Computed values

TaVN₂ in No. 156 / LDA (remark: doubtful: it includes the strain energy of another functional's geometry) / formation energy from the elements -1.30 eV/atom
WMo₃C₄ in No. 194 / r²SCAN / cell parameter a 5.833 angstrom / c lattice constant 5.704 angstrom / mass per unit volume 10.27 g/cm³ / average nearest-neighbour interatomic distance 2.203 angstrom / shortest center-to-vertex distance in the W coordination polyhedron 2.200 angstrom / maximum first-shell bond length around tungsten 2.200 angstrom